Simulation summary

When Ag2ZnGeTe4 in I-4 is calculated with r2SCAN+rVV10 shifted to the HSE06 gap, the refractive index at 589 nm (E ⊥ c) is 2.93 and the RI at 589 nm (along c) is 2.67.
When BaMgTaN3 in No. 63 is calculated with r2SCAN shifted to the HSE06 gap, the refractive index n along [100] at λ = 589 nm is 2.62, the refractive index n along [010] at λ = 589 nm is 2.61 and the RI at 589 nm (along c) is 2.75.
When Cs3LaNp2Te6 in No. 12 is calculated with r2SCAN+rVV10 shifted to the HSE06 gap, the refractive index at 589 nm approximately along c* is 2.61, the refractive index for 589 nm light polarised at an angle of 27° to the a-axis is 2.86 and the refractive index n at 27° from [010] (λ = 589 nm) is 3.42.
We ran r2SCAN shifted to the HSE06 gap + spin-orbit coupling on LiLaTh2N4 in Cmcm and found that its refractive index n along [100] at λ = 589 nm is 3.03, its refractive index n along [010] at λ = 589 nm is 2.94 and its RI at 589 nm (along c) is 2.71.
We ran r2SCAN shifted to the HSE06 gap + spin-orbit coupling on RbICl6 in No. 15 and found that its refractive index n along [010] at λ = 589 nm is 2.51, its 589 nm refractive index for polarization 31° off the c-axis is 2.54 and its refractive index for 589 nm light polarised at an angle of 42° to the a-axis is 2.59.
When Li3Tb3ZrS8 in R-3m is calculated with r2SCAN shifted to the HSE06 gap, the refractive index at 589 nm (E ⊥ c) is 2.64 and the RI at 589 nm (along c) is 2.44.
We ran r2SCAN+rVV10 shifted to the HSE06 gap on PbSCl in No. 12 and found that its refractive index n along [010] at λ = 589 nm is 2.59, its n(589 nm, E ⊥ ab) is 2.59 and its refractive index n along [100] at λ = 589 nm is 2.81.
We ran r2SCAN shifted to the HSE06 gap on CaNb10O18 in Pc and found that its 589 nm refractive index for polarization 52° off the c-axis is 3.83, its refractive index n along [010] at λ = 589 nm is 3.36 and its refractive index for 589 nm light polarised at an angle of 31° to the a-axis is 4.14.
We ran r2SCAN shifted to the HSE06 gap on PrYCu2O4 in No. 164 and found that its refractive index at 589 nm (E ⊥ c) is 2.20 and its RI at 589 nm (along c) is 2.03.
We ran r2SCAN+rVV10 shifted to the HSE06 gap on CsLaMgTe3 in Cmcm and found that its refractive index n along [100] at λ = 589 nm is 2.68, its refractive index n along [010] at λ = 589 nm is 2.48 and its RI at 589 nm (along c) is 2.63.
When Rb2Na2P2Se6 in No. 12 is calculated with r2SCAN+rVV10 shifted to the HSE06 gap, the n(589 nm, E ⊥ ab) is 2.08, the refractive index n along [100] at λ = 589 nm is 2.26 and the refractive index n along [010] at λ = 589 nm is 2.28.
When KPuVO5 in No. 15 is calculated with r2SCAN shifted to the HSE06 gap, the refractive index (589 nm, nearly ⊥ bc plane) is 1.94, the refractive index n along [010] at λ = 589 nm is 2.00 and the 589 nm refractive index for polarization 3° off the c-axis is 2.29.
When CaHBr2 in No. 12 is calculated with r2SCAN+rVV10 shifted to the HSE06 gap, the refractive index (589 nm, nearly ⊥ bc plane) is 1.72, the refractive index n along [010] at λ = 589 nm is 1.76 and the 589 nm refractive index for polarization 6° off the c-axis is 1.77.
We ran r2SCAN+rVV10 shifted to the HSE06 gap on TlPuSiS4 in No. 2 and found that its 589 nm refractive index for polarization 47° off the c-axis is 2.33, its refractive index n at 41° from [010] (λ = 589 nm) is 2.39 and its refractive index for 589 nm light polarised at an angle of 42° to the a-axis is 2.41.
When C20H30MnN16O4S2 in No. 2 is calculated with r2SCAN+rVV10 shifted to the HSE06 gap, the refractive index at 589 nm approximately along c* is 1.59, the refractive index n at 8° from [010] (λ = 589 nm) is 1.63 and the refractive index for 589 nm light polarised at an angle of 28° to the a-axis is 1.80.
We ran r2SCAN shifted to the HSE06 gap on Dy(SeO3)Cl in No. 62 and found that its refractive index n along [100] at λ = 589 nm is 1.77, its refractive index n along [010] at λ = 589 nm is 1.81 and its RI at 589 nm (along c) is 1.87.